{"compound": "monoclinic HfO2", "space_group": "P21/c", "system": "Ba on Hf's site next to a vacancy of O, on the O site with 3 Hf neighbours at a mean 2.08 Å, net spin 1 μB at charge -1 and 0 μB at charge -2", "method": "HSE06", "remark": "such barriers missed their lab check, and real ones can be far lower", "height of the crossing point above the initial-state minimum in the configuration coordinate diagram, electron capture at q = -1 [eV]": 0.03, "electron capture barrier from Marcus theory (initial charge state -1) [eV]": 0.04}
{"compound": "rutile (TiO2)", "system": "Au(Ti) defect, net spin moment of 1 μB for the 0 charge state and 0 μB for the -1, metastable (not ground-state) structure at 0 and -1", "method": "r2SCAN", "remark": "one charge is never the lowest (negative U); depends on the cell's size; a lower state was found; such barriers missed their lab check, and real ones can be far lower", "height of the crossing point above the initial-state minimum in the configuration coordinate diagram, electron capture at q = 0 [eV]": 0.10, "electron capture barrier from Marcus theory (initial charge state 0) [eV]": 0.07}
{"compound": "diamond cubic Si", "space_group": "Fd-3m, No. 227", "system": "Au(Si)-C(Si) pair, total magnetic moment 0 μB for q = +1 and 1 μB for q = 0", "method": "r2SCAN", "remark": "from an extrapolated curve; such barriers missed their lab check, and real ones can be far lower", "height of the crossing point above the initial-state minimum in the configuration coordinate diagram, electron capture at q = +1 [eV]": 2.12, "electron capture barrier from Marcus theory (initial charge state +1) [eV]": 1.50, "non-radiative hole-capture barrier by Marcus theory, starting from charge state 0 [eV]": 0.01}
{"compound": "diamond-cubic Ge", "space_group": "Fd-3m, No. 227", "system": "Si(Ge)-V(Ge) pair, total spin moment of 0 μB in the 0 charge state and 1 μB in the -1 charge state, with a metastable structure in the -1 charge state", "method": "HSE06", "remark": "the spin is unsure; the pair isn't bound at some charges; depends on the cell's size; from an extrapolated curve; such barriers missed their lab check, and real ones can be far lower", "classical barrier to hole trapping by the defect in charge state -1, from configuration-coordinate curves [eV]": 0.22}
{"compound": "InGaZnO4", "space_group": "P2/m, No. 10", "system": "N(O)-Sn(In) pair, ordered cation arrangement, In site coordinated by 6 O (mean bond 2.19 Å), O site coordinated by 1 Ga + 3 In (mean bond 2.15 Å), magnetization 1 μB in the +1 charge state and 0 μB in the 0 charge state", "method": "HSE06", "remark": "the pair isn't bound at some charges; such barriers missed their lab check, and real ones can be far lower", "height of the crossing point above the initial-state minimum in the configuration coordinate diagram, electron capture at q = +1 [eV]": 0.20, "electron capture barrier from Marcus theory (initial charge state +1) [eV]": 0.27, "classical barrier to hole trapping by the defect in charge state 0, from configuration-coordinate curves [eV]": 0.00, "non-radiative hole-capture barrier by Marcus theory, starting from charge state 0 [eV]": 0.00}
{"compound": "bixbyite In2O3", "space_group": "Ia-3, No. 206", "system": "V(In)-F(i) pair, on In bonded to 6 O at 2.19 Å on average, magnetization 2 μB per cell at charge 0 and 1 μB per cell at charge -1", "method": "r2SCAN", "remark": "the same atoms are lower as another defect; one charge is never the lowest (negative U); the host also self-traps holes; from an extrapolated curve; such barriers missed their lab check, and real ones can be far lower", "classical barrier to hole trapping by the defect in charge state -1, from configuration-coordinate curves [eV]": 0.10, "non-radiative hole-capture barrier by Marcus theory, starting from charge state -1 [eV]": 0.02}
{"compound": "B4 ZnO", "system": "P(O) defect, total magnetic moment 1 μB for q = +2 and 0 μB for q = +1", "method": "HISS", "remark": "one charge is never the lowest (negative U); such barriers missed their lab check, and real ones can be far lower", "height of the crossing point above the initial-state minimum in the configuration coordinate diagram, electron capture at q = +2 [eV]": 0.23, "electron capture barrier from Marcus theory (initial charge state +2) [eV]": 0.17, "non-radiative hole-capture barrier by Marcus theory, starting from charge state +1 [eV]": 0.12}
{"compound": "MgO", "space_group": "Fm-3m, No. 225", "system": "O(i) defect, total magnetic moment 0 μB for q = 0 and 1 μB for q = -1", "method": "r2SCAN", "remark": "one charge is never the lowest (negative U); such barriers missed their lab check, and real ones can be far lower", "classical barrier to hole trapping by the defect in charge state -1, from configuration-coordinate curves [eV]": 0.52}
{"compound": "sapphire (Al2O3)", "system": "As(Al) defect, total spin moment of 1 μB in the -3 charge state and 0 μB in the -4 charge state, with a metastable structure in the -4 charge state", "method": "r2SCAN", "remark": "one charge is never the lowest (negative U); an unsure charge correction; such barriers missed their lab check, and real ones can be far lower", "height of the crossing point above the initial-state minimum in the configuration coordinate diagram, electron capture at q = -3 [eV]": 0.25, "electron capture barrier from Marcus theory (initial charge state -3) [eV]": 0.23}
{"compound": "zinc-blende GaP", "space_group": "F-43m", "system": "Ta on Ga's site, net spin 1 μB at charge +1 and 2 μB at charge 0", "method": "DD-r2SCAN", "remark": "from an extrapolated curve; such barriers missed their lab check, and real ones can be far lower", "classical barrier to hole trapping by the defect in charge state 0, from configuration-coordinate curves [eV]": 1.16}
{"compound": "ordered Hf0.5Zr0.5O2", "space_group": "Pc, No. 7", "system": "Ga(Hf)-V(O) pair, O site, 2 Hf + 1 Zr neighbours at a mean 2.11 Å, net moment 0 μB at charge +1 and 1 μB at charge 0, metastable form at charge +1", "method": "HISS", "remark": "one charge is never the lowest (negative U); such barriers missed their lab check, and real ones can be far lower", "height of the crossing point above the initial-state minimum in the configuration coordinate diagram, electron capture at q = +1 [eV]": 0.07, "electron capture barrier from Marcus theory (initial charge state +1) [eV]": 0.01}
{"compound": "4H-SiC", "system": "Si(C)-O(i) pair, hexagonal C site, spin moment 0 μB in charge state +2 and 1 μB in charge state +1, metastable in charge state +1", "method": "HSE06", "remark": "one charge is never the lowest (negative U); such barriers missed their lab check, and real ones can be far lower", "classical barrier to hole trapping by the defect in charge state +1, from configuration-coordinate curves [eV]": 0.13, "non-radiative hole-capture barrier by Marcus theory, starting from charge state +1 [eV]": 0.11}